DFT results

r2SCAN+rVV10 run on wurtzite AlN with Ca on 4.17% of the cation sites and Ti on 4.17% of the cation sites, stress-free, one quasi-random Al44Ca2Ti2N48 cell, uniform polarization reversal through the layered hexagonal structure (remark: this method missed its lab check; real films switch at far lower fields) finished: intrinsic coercive field from the path's steepest slope (forward) = 27.5 MV/cm, intrinsic coercive field from the path's steepest slope (backward) = 27.5 MV/cm